DFT results

Formula, Case, Method, Remark, Result
"indium gallium oxide (amorphous, 1 In per 1 Ga)", "36 In atoms, defect-free, melt-quenched sample 6", r2SCAN, not checked against measurements; a learned potential made the glass, "In 1s XPS binding energy shift from the all-In average (initial-state approximation, mean of the 19 sites coordinated to 5 O) 0.03 eV; In 1s XPS binding energy shift from the all-In average (initial-state approximation, mean of the 15 sites coordinated to 6 O) -0.08 eV"
amorphous InGaZnO_x (In/Ga/Zn molar ratio 1/4/1), "12 In atoms, defect-free, melt-quenched sample 7", r2SCAN, not checked against measurements; a learned potential made the glass, "In 1s XPS binding energy shift from the all-In average (initial-state approximation, mean of the 6 sites coordinated to 5 O) -0.04 eV; In 1s XPS binding energy shift from the all-In average (initial-state approximation, mean of the 6 sites coordinated to 6 O) 0.04 eV"